DFT results

| Formula | Case | Method | Remark | Result |
|---|---|---|---|---|
| slab model of the orthorhombic Pca21 ZrO2 (101) surface (free-standing, 6 cation layers) | polar axis c, with 3 H2O taken up on each face and 1 × (H⁺ taken off on the positive face and H⁺ added on the negative face) per 37 Å² cell | r2SCAN+rVV10 | the same calculation in HSE06 missed its lab check; sensitive to the arrangement of H; the k-mesh can miss a band edge | IP (bulk VBM, P⁺ surface) 6.72 eV; E_vac − E_VBM(bulk) at the negative polar surface 5.47 eV |
| isolated slab with 10 metal-atom layers built from bulk P21/c HfO2 in the (111) orientation | bare | r2SCAN+rVV10 | the same calculation in HSE06 missed its lab check; the k-mesh can miss a band edge | IE from the bulk valence band edge (two-face mean) 7.39 eV |
| free-standing (001) slab of tetragonal (P42/nmc) Hf0.5Zr0.5O2 with 2 cation layers | indexed on a 3.6 × 3.6 × 5.2 Å cell, Hf and Zr in alternate planes, with 2 H2O taken up on each face per 26 Å² cell | one-shot HSE06 on r2SCAN+rVV10 orbitals and geometries | not checked against measurements; the film left that phase as it relaxed, and what it became depends on the search; sensitive to the arrangement of H; the k-mesh can miss a band edge | energy from the valence band maximum to the vacuum level (average of both surfaces) 6.49 eV; depth of the conduction band minimum below the vacuum level, averaged over both faces 0.57 eV; theoretical band-gap energy (counting any surface states) 5.91 eV |
| free-standing (110) film of 10 cation layers cut from zinc blende (F-43m) AlN | indexed on a 4.4 × 4.4 × 4.4 Å cell, 2×2 cell, with 3 H2O taken up on each face per 54 Å² cell | one-shot HSE06 on r2SCAN+rVV10 orbitals and geometries | not checked against measurements; sensitive to the arrangement of H; the k-mesh can miss a band edge | energy from the valence band maximum to the vacuum level (average of both surfaces) 6.01 eV; depth of the conduction band minimum below the vacuum level, averaged over both faces 2.33 eV; theoretical band-gap energy (counting any surface states) 3.68 eV |
| c-CeO2(100) (fluorite, Fm-3m, free-standing slab, 3 cation layers) | bare | r2SCAN+rVV10 | the same calculation in HSE06 missed its lab check; the k-mesh can miss a band edge | IE from the bulk valence band edge (two-face mean) 7.48 eV |
| isolated MgO(110) slab of 10 cation planes built from the B1 (Fm-3m) phase | 2×2 cell, with 2 × (O replaced by NH) on each face per 50 Å² cell | one-shot HSE06 on r2SCAN+rVV10 orbitals and geometries | not checked against measurements; sensitive to the arrangement of H; the k-mesh can miss a band edge | ionization energy of the surface with the higher vacuum level 4.81 eV; ionisation energy on the lower-vacuum-level side 4.59 eV; electron affinity of the surface with the higher vacuum level 2.28 eV; lower-vacuum-level-side electron affinity 2.07 eV; theoretical band-gap energy (counting any surface states) 2.52 eV |
| free-standing brookite TiO2 nanosheet with (001) faces and 6 cation layers | indexed on a 9.2 × 5.4 × 5.1 Å cell, with 2 HCl taken up on each face per 50 Å² cell | r2SCAN+rVV10 | not checked against measurements; sensitive to the arrangement of H; the k-mesh can miss a band edge | energy from the valence band maximum to the vacuum level (average of both surfaces) 8.16 eV; depth of the conduction band minimum below the vacuum level, averaged over both faces 5.41 eV; theoretical band-gap energy (counting any surface states) 2.75 eV |
| free-standing (0001) film of 4 cation layers cut from hexagonal (P-3m1) La2O3 | indexed on a 3.9 × 3.9 × 6.1 Å cell, bare | HSE06 on r2SCAN+rVV10 geometries | this method missed its lab check; the k-mesh can miss a band edge | IE from the bulk valence band edge (two-face mean) 6.29 eV |